Simulation summary

SrIn2As2 (space group #194), (10-10) slab | DFT (r2SCAN) | surface energy σ: 0.64 J m⁻²
ScGaAlN3 (space group Cc) | DFT (r2SCAN) | largest squared coupling factor of the longitudinal thickness mode: 13.6 % | highest longitudinal piezoelectric charge constant: 14.3 pC/N | largest e33 over all crystal orientations: 2.14 C m⁻² | maximum effective transverse piezoelectric coefficient e31,f: 1.77 C m⁻² | g33,max: 91.5 mV m/N | largest ratio of the squared effective piezoelectric coefficient e31,f to the absolute permittivity: 22.8 GPa
Li2BaSn2Te4 (space group R-3m) | r2SCAN+rVV10 | mass density: 5.25 g/cm³ | E_compound − E_competing phases: 64 meV/atom | E_coh: 3.41 eV/atom
PtCr2Se6 (space group #162) | r2SCAN+rVV10 | mass density: 6.89 g/cm³ | E_compound − E_competing phases: 48 meV/atom | E_coh: 3.86 eV/atom | Fermi-level density of states: 0.43 per eV per atom
Pr2MgNiO6 (space group R-3) | DFT (r2SCAN) | ΔHf: -2.76 eV/atom
ZnO (space group #216), temperature: 300 | hybrid DFT (HSE06) | lattice thermal conductivity along the most conductive direction at 300 K from the Boltzmann transport equation with HSE06: 59.47 W/(m·K) | mean phonon thermal conductivity κph at 300 K for isotopically pure material (Boltzmann transport, HSE06): 66.68 W/(m·K) | four-phonon scattering fraction for heat-carrying phonons at 300 K (BTE, HSE06): 11.8 % | phonon mean-free-path at a normalised accumulated thermal conductivity of 0.5 at 300 K (Peierls–Boltzmann equation, HSE06): 148.0 nm | κ_lat (a axis, 300 K, HSE06 BTE): 59.47 W/(m·K) | κL along b at 300 K (BTE, HSE06): 59.47 W/(m·K) [lab value: ZnO (wurtzite, P63mc): thermal conductivity 60 W/(m K) (in the basal plane)]
antifluorite Be2B, (111) slab | DFT (r2SCAN) | surface energy σ: 1.87 J m⁻²
Cu4CoTa3O12 (space group #146) | r2SCAN+U | theoretical lowest direct bandgap: 1.14 eV
CdIn2SiP4 (space group #121), carriers: electrons | full matrix elements in PBEsol, on HSE06's bands | μe from full e–ph matrix elements: 1600 cm²/(V s)
Ag2NOF7 (space group P1) | r2SCAN+rVV10 | ΔHf: -1.00 eV/atom
Ta4C3 (space group #194) | DFT-PBEsol | net magnetization: 0.00 Bohr magnetons per atom
Be12GeB6 (space group #1) | r2SCAN, from the optical spectrum | plasma frequency of the Drude term: 5.20 eV